DFT results

* Mn2Pt3Au3 (Pmmm): vdW-DF-cx (remark: doubtful: it includes the strain energy of another functional's geometry) formation energy -0.15 eV/atom
* Au₂In₂Sb (No. 156): WC calculated band gap 0.00 eV
* Mg₆BiSbN (No. 216), +1% biaxial strain in the (001) plane: DFT-HSE06 density of states within about 0.2 eV of the Fermi level 0.344 states/eV per atom
* KYIn₂Cl₆ (No. 146), R3 order with 70% unlike pairs: DFT-r2SCAN (remark: doubtful: a label or description may not fit the structure that was computed) energy relative to the R3 order with 100% unlike pairs 4.253 meV/atom
* Fe₂CoNiGe₈ (No. 71), -0.8% biaxial strain in the (010) plane: DFT-HSE06 magnetic moment 0.13 μB/atom
* Ba₂TiO₃H (No. 71): PBEsol+DMFT largest lasting moment of a d shell in the paramagnet 0.709 μB, largest instantaneous moment of a d shell 1.407 μB, mass enhancement of the quasiparticles 2.784
* Na₂FeGeS₄ (No. 5), spins up-up-down: SOGGA largest spin moment on one atom 3.131 μB, energy relative to the parallel start 2.459 meV per Fe atom
* Y₃MnO (No. 127): DFT-PBEsol volume 20.1 Å³/atom
* ScSb₂O₄Cl (No. 123), on the lattice of LuSb2O4Cl: DFT-r2SCAN calculated smallest direct gap 1.849 eV
* ZrAl₆ (No. 12): DFT-PBEsol density of states within about 0.2 eV of the Fermi level 0.586 states/eV per atom
* SrCu₂SnSb₂ (No. 164): DFT-r2SCAN density of states within about 0.2 eV of the Fermi level 0.153 states/eV per atom, shear modulus (Hill average) 25.04 GPa, Young's modulus (Hill average) 65.33 GPa, elastic constant C11 106.6 GPa, elastic constant C12 56.45 GPa, elastic constant C13 35.42 GPa
* trimanganese silicide (Mn₃Si) (No. 223): MACE-MPA-0 (machine-learned potential) formation energy -0.31 eV/atom [experiment: Mn3Si (Fm-3m): formation enthalpy -114 kJ/mol, or -0.295 eV/atom (298 K)]
* In2CuMnS4 (Pmm2): DFT-PBEsol density 4.511 g/cm³, mean distance to the nearest neighbour 2.365 Å
* CsMg₃ZnPAs₂ (No. 25), -0.5% biaxial strain in the (010) plane: DFT-PBEsol onset of strong absorption (10 per μm) 2.255 eV, reflectance at 589 nm 33.41 %, refractive index at 589 nm 3.703, extinction coefficient at 589 nm 0.356, refractive index at 193 nm 0.982, extinction coefficient at 193 nm 1.944
* TiNb₄ (No. 87): DFT-PBEsol density of states within about 0.2 eV of the Fermi level 1.571 states/eV per atom
* Ag₇Cu (No. 166): DFT-PBEsol formation energy 0.03 eV/atom
* CuHg₂AlTe₄ (No. 31), -2% uniaxial strain along [100]: DFT-HSE06 calculated band gap 0.90 eV
* MnFe6 (C2/m): PBEsol+DMFT (remark: not the ground state) largest lasting moment of a d shell in the paramagnet 0.657 μB, largest instantaneous moment of a d shell 2.139 μB, mass enhancement of the quasiparticles 1.874
* ordered Al₀.₅Ga₀.₅Se (No. 8): r²SCAN+D3(BJ) calculated band gap 1.62 eV
* PdS₆Br₂ (No. 2): SOGGA11-X calculated band gap 4.02 eV
* CaPtP (No. 26): DFT-PBEsol formation energy -1.17 eV/atom
* α-bismuth ferrite, +2.25% shear strain between [1-100] and [0001]: DFT-r2SCAN electron effective mass 4.27 m_e
* AgCuCdSiSe₄ (No. 82): DFT-r2SCAN (remark: without LO-TO splitting) highest zone-center phonon 401 cm-1
* TaRh₂Al (No. 123), -1% uniaxial strain along [110]: BEEF-vdW calculated band gap 0.00 eV